formula, space group, case, theory, remark, result
TiIrCoSi, F-43m, "(110) surface, 10.4 Å film", PBEsol+DMFT, not the ground state, max. long-lived d moment (PM state) 1.048 Bohr magnetons; maximum instantaneous local moment of a d shell 1.573 Bohr magnetons
KRuO₃, R3̄m, -, PBEsol+DMFT, -, max. long-lived d moment (PM state) 0.266 Bohr magnetons; maximum instantaneous local moment of a d shell 1.616 Bohr magnetons; effective mass enhancement 1.258